{"formula": "one B atom on free-standing monolayer 1H-MoS2 with O in place of one S of the upper face", "case": "where it lands from below", "xc": "r²SCAN+rVV10", "remark": "bonds of the sheet break open", "out-of-plane height above the sheet mid-plane [Å]": -1.55, "Bader charge on B [e]": 1.19, "local magnetic moment of B (PAW sphere) [μB]": 0.03, "nearest-neighbor distance from guest B to sheet S [Å]": 1.84, "nearest-neighbor distance from guest B to sheet Mo [Å]": 2.12, "maximum displacement magnitude u_max among sheet atoms [Å]": 0.63}